Calculated properties

r²SCAN+rVV10 on rescaled rev-vdW-DF2 geometries gives interstitial nitrogen in the subsurface region of stepped Ru(10-15) (N coverage 9.9 atoms/nm² (10 per cell), most weakly bound atom at its most stable subsurface site within 2.15 Å of the surface, the rest staying adsorbed) (remark: the same calculation in rev-vdW-DF2 missed its lab check on pure metals; reference state: metastable, as a structure with two adatoms bonded lies lower) an energy difference ΔE with respect to N at the surface adsorption site of -0.03 eV. LC-ωPBE gives a Ge DB backed by three Ge atoms near the Ge(001)/SiO$_{2}$ interface (0.7 Å into the Ge from interface 1, total charge 0, reaction: Ge• + HCl → Ge-Cl + H) (remark: one path at one site in one model; the released atom ends up bonded, not free; an end point may not be fully relaxed; the reactants have a lower arrangement; not checked against measurements) an initial-state energy relative to the isolated neutral dangling bond and gas-phase HCl of 0.84 eV. ωB97M-V/SMD//B3LYP-D4 with no outer waters predicts that aqueous [Sn(C2H3O2)(OH)4(H2O)]⁻ (octahedral, singlet, ligand bound by 1 carboxyl O; ligand, in any protonation state: acetate) has a highest occupied molecular orbital (HOMO) energy of -10.424 eV, a lowest virtual orbital energy ε$_{L}$ (possibly a diffuse state) of 0.467 eV, a continuum-model energy of solvation of -301.6 kJ/mol and an electric dipole moment with respect to the center of mass of 1.07 D. rev-vdW-DF2 gives the band of the C-H stretch of CH bonded to two C and two Mo (the lower in wavenumber of 2 such; one mode per cell) at the reacting site after the step C5H5* → C5H4* + H* (earlier: Cp is adsorbed alone) on clean Mo(110) (1.1 nm² surface cell) (remark: such values missed their lab check in r2SCAN+rVV10; the product may have lower forms) a band position (harmonic approximation) of 2720 cm-1. harmonic transition-state theory on optB88-vdW//rev-vdW-DF2 predicts that cyclo[C(CH$_{2}$)CHCHCHCH]* → cyclo[C(CH$_{2}$)CCHCHCH]* + H* on the Si-terminated ZrSi$_{2}$(021) surface (axes c < a < b) (remark: the same calculation in rev-vdW-DF2 missed its lab check on barriers) has a log10 k$_{fwd}$ (s⁻¹) at 200 °C of 5.7, a log10 k$_{fwd}$ (s⁻¹) at 300 °C of 7.0, a log10 k$_{fwd}$ (s⁻¹) at 400 °C of 7.9, a log10 of the reverse reaction rate per site in s⁻¹ at unit coverages and 300 °C of 3.3 and a log10 of the reaction probability per gas-surface collision at 300 °C of 0.0. rev-vdW-DF2//r²SCAN+rVV10 gives the etch step (*N)(*O)2SiF + HCl(g) → (*N)(*O)SiClF + *OH (HCl breaking the Si-O back bond) on amorphous Si$_{2}$N$_{2}$O surface with 1.7 NH$_{2}$/nm², 3.4 OH/nm² and 3.4 NH/nm² (Si centre, starting bond lengths Si–F 1.59 Å, Si–O 1.62 Å, Si–O 1.62 Å, Si–N 1.70 Å, 1.62 Å bond cleaved, surface area per cell 1.18 nm²) (remark: not checked against measurements; its edge-sharing tetrahedra may be unusually reactive; one patch of a glass that a learned potential made; one site of one small amorphous model; the surface is metastable, as it has a lower form) an E(product) − E(separated reactants) of 0.17 eV. PBEsol ΔSCF on r²SCAN+rVV10 geometries gives a C atom (in C3H9Si; bonded to 3 H and Si; one of 3 alike) of reacted SiMe3(NHSiMe3) (split into C3H9Si (on O) and C3H10NSi (on Hf)) on pristine (-111) facet of m-HfO$_{2}$ (θ = 0.76 nm⁻²) (remark: not checked against measurements; other products may be lower) a core-level C 1s binding-energy shift (relative to C bonded to 3 H and Si in gaseous SiMe3(NHSiMe3)) of -0.11 eV. HSE06 + one-dimensional multiphonon theory gives Au$_{\mathrm{Si}}$-Li$_{\mathrm{i}}$ in silicon (Si) (total magnetic moment 2 μB for q = 0 and 1 μB for q = -1) (remark: the spin is unsure; the carrier changes its orbital on the way; from an extrapolated curve; other routes probably dominate; such values missed their lab check badly, and real capture can be far faster) a hole capture cross section by direct multiphonon emission at room temperature for the defect in charge state -1 of 3.7e-24 cm², a hole capture cross section by direct multiphonon emission at 450 K for the defect in charge state -1 of 9.7e-22 cm² and a hole capture coefficient C$_{p}$ at room temperature by direct multiphonon capture, initial charge state -1 of 5.7e-17 cm³/s. harmonic transition-state theory on optB88-vdW//rev-vdW-DF2 predicts that the CH$_{3}$CCHNCH$_{3}$* → CH$_{3}$NCHCCH$_{2}$* + H* step on a θ-CuAl$_{2}$(101) slab with mixed Al/Cu termination (remark: the same calculation in rev-vdW-DF2 missed its lab check on barriers) has a log10 of the reverse reaction rate per site in s⁻¹ at unit coverages and 300 °C of 3.2. HSE06 ΔSCF gives an O atom (bonded to 2 Si at 1.59 to 1.60 Å with an angle of 120°; 3.8 Å from the defect's centre; 4.0 Å into the amorphous Si2N2O from the interface) at an N vacancy (charge +1; 0.7 Å into the amorphous Si2N2O from the interface) in a stack of Si2N2O on Si(001) (remark: atoms' shifts narrowly missed their lab check; one small model of the interface; atoms move off their sites) an O 1s XPS peak shift toward higher binding energy from the average position inside the amorphous Si$_{2}$N$_{2}$O before the defect is introduced of 0.77 eV. transition-state theory on r²SCAN+rVV10 predicts that a single Sb adatom at a close-packed step on vicinal Ir(100) (remark: this method missed its lab check on barriers) has a rate constant k(25 °C) per path for descent of the step by hopping of 4.1e-11 s⁻¹, a rate constant k(100 °C) per path for descent of the step by hopping of 1.6e-06 s⁻¹, a rate constant k(250 °C) per path for descent of the step by hopping of 0.26 s⁻¹ and a rate constant k(400 °C) per path for descent of the step by hopping of 200 s⁻¹. DFT (r2SCAN) gives a Ga atom (bonded to 4 O; 2.39 Å from the defect) at interstitial H (charge +1; as a hydroxyl; nearest metals Ga at 2.4 Å, Ga at 2.6 Å, Ga at 2.9 Å, Ga at 2.9 Å and In at 3.1 Å) in amorphous InGaO_x (In/Ga = 1/5) (remark: not checked against measurements; a learned potential made the glass; includes a lasting rearrangement of the glass; without the cell's charged background, about 0.2 eV higher per unit of positive charge; with the core hole its sign may differ) a Ga 1s binding energy shift without final-state effects, relative to the Ga average in the defect-free film of 0.10 eV and an initial-state ΔBE(Ga 1s) vs. the same atom without the defect of -0.04 eV. RPBE gives a Ga dangling bond (backed by three As) near the interface of Al2O3 on In0.5Ga0.5As(110) (1.2 Å into the In0.5Ga0.5As from interface 1, the upper (110) face of In0.5Ga0.5As against Al2O3, total charge 0, reaction: Ga-H → bare Ga + H on a nearby anion) (remark: one path at one site in one model; not checked against measurements) a forward activation energy of 2.16 eV, an activation energy of the reverse reaction of 0.73 eV and a reaction energy, ΔE of 1.43 eV. DFT-PBEsol gives Pca2₁ ZrO$_{2}$ with 6.25% Y on cation sites and 3.12% H on anion sites (relaxed lattice parameters and positions (zero stress), one Zr$_{30}$Y$_{2}$O$_{62}$H$_{2}$ SQS, no configurational averaging) (remark: not checked against measurements) a B$_{H}$ of 202 GPa and a G$_{H}$ of 98 GPa. r²SCAN+rVV10 gives a C atom (bonded to 2 H, O and C) of intact adsorbed EtOH on bare Pt(111) (coverage 0.94 per nm²) a min. C-H bond distance of 1.09 angstrom, a length of the longest carbon–hydrogen bond of 1.10 angstrom, a length of the C–O bond of 1.46 angstrom, a bond distance R(C–C) of 1.50 angstrom and a height h above the top non-H atom of the adsorbate-free slab of 3.1 angstrom. r²SCAN on r²SCAN+rVV10 geometries predicts that a C atom (in C11H22HfN3; bonded to 2 C and Hf, and to Si of the surface) of reacted HfCp(NMe2)3 (split into C11H22HfN3 (on N and Si) and H (on N)) on bare β-Si$_{3}$N$_{4}$ (0001) surface (θ = 0.67 nm⁻²) (remark: the surface is metastable, as it has a lower form; other products may be lower) has a ground-state Bader charge of C of -0.75 e, a net Bader charge of the core-ionized carbon atom, core-hole charge included of -1.46 e and a core-hole-induced increase in the adsorbate's Bader electron count (overestimates CT) of 0.21.